First-principles data

| compound | symmetry | case | functional | remark | result |
|---|---|---|---|---|---|
| hydroxyl-terminated monoclinic ZrO2(-111) with 2.3 terminal and 2.3 bridged OH per nm² plus 2.3 coadsorbed H2O per nm² | - | band of the rock of OH2 bonded to Zr (mixed with the wag of OH2 bonded to Zr; bend of OH bonded to two Zr; one mode per cell), cell covering 1.3 square nanometres | GGA-PBEsol | not checked against measurements | IR intensity per cell with the field normal to the surface 120 km/mol |
| antipolar Pbca phase of ZrO2 with Ca substituted on 3.12% of the cation sites and 1.56% of the O sites vacant for charge compensation | - | Zr31CaO63 SQS supercell, one configuration, matched to the polar phase's (001) plane at -1% biaxial strain, own lowest-energy orientation | DFT-LDA | not checked against measurements | energy referenced to the polar Pca21 film -15.0 meV per formula unit |
| hydroxylated hexagonal La2O3(0001), with 10.0 OH per nm² | - | Hf atom (in Cl3Hf; bonded to 3 Cl, and to 3 O of the surface) of the adsorbed product of the step O-H* + HfCl4 → O-HfCl3* + HCl, coverage 0.83 per nm² | HSE06 ΔSCF on r2SCAN+rVV10 geometries | not checked against measurements; one of several forms of this termination; the surface is metastable, as it has a lower form; the product may have lower forms; a little less sure, as it converged slowly; less sure for a transition metal in a compound | shift in Hf 4f7/2 core ionisation energy relative to hafnium attached to 4 Cl in HfCl4 gas -4.00 eV |
| NH2* → NH* + H* on the Al-terminated θ-CuAl2(001) surface | - | - | rev-vdW-DF2 | - | N-H separation at the saddle point for the dissociating bond 1.56 Å; transition-state imaginary-mode wavenumber with immobile slab atoms, sign dropped 1279 1/cm; q_ads(TS), net Bader charge -1.68 e; zero-point energy correction to the forward activation energy -0.23 eV |
| titanium nitride | Fm-3m, No. 225 | γ-line for a rigid shift of 1/2[1-10] on the (110) plane, stretched by 3% perpendicular to the plane, with the work term for that constant stress included | PBEsol on r2SCAN geometries | not checked against measurements | unstable stacking-fault energy, relaxed only along the normal 1001 mJ/m² |
| (0001) face of beta-Si3N4 carrying 6.0 NH2 sites and 6.0 NH sites per nm² | - | band of the symmetric N-H stretch of hydrogen-bonded NH2 bonded to Si (one mode per cell) at the reacting site after the step N-H* + Hf(MeCp)2Me(OMe) → N-Hf(MeCp)2(OMe)* + CH4, cell covering 1.5 square nanometres | GGA-PBEsol | not checked against measurements; the product may have lower forms; rough, from few k-points | IIR per cell (in-plane, x + y) 440 km/mol |
| Ga-doped wurtzite Al0.67Sc0.33N with Ga on 8.33% of cation sites | - | (0001)-oriented film at -3% biaxial strain, single Al28Sc16Ga4N48 special quasirandom structure, monodomain | r2SCAN+rVV10 | this method missed its lab check | piezoelectric charge constant d33,f of a clamped film, perpendicular to the film plane 4.80 pm/V |
| O2* dissociation to 2 O* on Si-terminated tetragonal MoSi2(112) in the presence of preadsorbed oxygen (12.1 atoms/nm²) | - | 1.24 nm² of surface per periodic cell | optB88-vdW//rev-vdW-DF2 | not checked against measurements; the surface itself rearranges; it may split as it lands; the layer rearranges into a higher form than its reference, and a lower one may exist; the layer has a lower arrangement that the search missed; may include a further rebuilding of the surface | reaction energy relative to isolated adsorbed species, without coadsorbate interactions -3.04 eV |
| isolated Cu adatom on Co(0001) | - | before reaction with the surface | r2SCAN+rVV10 | this method missed its lab check | E_bind vs. free atom (> 0 if bound) 3.38 eV |
| In(AsH3)⁻ formation by electron attachment to gas-phase InCl(AsH3) with loss of a neutral chlorine atom | - | - | CCSD(T)//ωB97X-D3(BJ) | not checked against measurements | 0 K thermochemical limit for the reaction 4.06 eV |
| gaseous TaF2⁻ | - | anion of: tantalum difluoride | ωB97M-V//ωB97X-D3(BJ) | a ground state's spin is unsure | spin multiplicity of the ground state 3 |
| underdense amorphous InGaZnO4 of density 5.24 g/cm³ | - | O atom (bonded to 2 In and 1 Ga at 1.89 to 2.14 Å), melt-quench model no. 1, without defects | HSE06 on r2SCAN geometries | such values missed their lab check; a learned potential made the glass | ¹⁷O quadrupolar coupling constant C_Q 5.11 MHz |
| m-phase ZrO2 (P21/c), uncompensated V_O site fraction 1.56% | - | Zr32O63 periodic cell, no epitaxial constraint, relaxed lattice | r2SCAN+rVV10 | not checked against measurements | short lattice constant of the pseudocubic cell 5.124 Å; intermediate axis length of the pseudocubic unit cell 5.237 Å; longest pseudocubic lattice parameter 5.275 Å |
| gaseous BiH | - | name: bismuth monohydride | PBE0-D3(BJ)//ωB97X-D3(BJ) | not checked against measurements | vertical ionization potential 8.13 eV; vertical electron affinity EA_v 1.22 eV; EA (adiabatic) 1.24 eV; VDE (anion) 1.23 eV |
| amorphous oxide with a metal composition of In:Ga:Zn = 10:1:1 | - | O atom (bonded to 4 In; 3.75 Å from the defect) at an O vacancy (charge +2; the missing O was bonded to 4 In; nearest metals In at 2.3 Å, In at 2.4 Å, In at 2.4 Å, In at 2.8 Å and In at 3.4 Å) | LAK on r2SCAN geometries | such values missed their lab check; a learned potential made the glass | ¹⁷O quadrupolar coupling constant C_Q 2.15 MHz |
| a Si dangling bond (backed by three O) with added H near the interface of SiO2 on Si(001) (model 4) | - | 3.3 Å into the amorphous SiO2 from interface 1 | HSE | one site in one model; a lower structure may be missing; this method missed its lab check | E_bind of H (isolated-atom reference, positive = stable against loss of the atom), same charge 0 with and without the atom 4.23 eV; Eb vs. free H atom (EF = EC of Si, positive if bound) 4.23 eV |